First-principles data

When the Langmuir–Hinshelwood step cyclo[C(C(C)(CH2))CCHC(CH2)CHCH](a) + O(a) → cyclo[C(C(C)(CH2))CCC(CH2)CHCH](a) + OH(a) over Ru(10-15) is calculated with harmonic transition-state theory on optB88-vdW//rev-vdW-DF2 (remark: the same calculation in rev-vdW-DF2 missed its lab check on barriers; a lower minimum lies just before the saddle), the 200 °C forward rate constant per site at unit coverages, log10(k/s⁻¹) is -1.9, the 300 °C forward rate constant per site at unit coverages, log10(k/s⁻¹) is 0.8 and the 400 °C forward rate constant per site at unit coverages, log10(k/s⁻¹) is 2.7.
We ran harmonic transition-state theory on r2SCAN+rVV10//rev-vdW-DF2 on *NH3 + *Cl → *NH2 + *HCl on Mo(111) (remark: the same calculation in rev-vdW-DF2 missed its lab check on barriers; freeing the products takes more than this barrier; a reactant or product has no intact minimum) and found that its 200 °C forward rate constant per site at unit coverages, log10(k/s⁻¹) is -6.4, its 300 °C forward rate constant per site at unit coverages, log10(k/s⁻¹) is -3.1 and its 400 °C forward rate constant per site at unit coverages, log10(k/s⁻¹) is -0.7.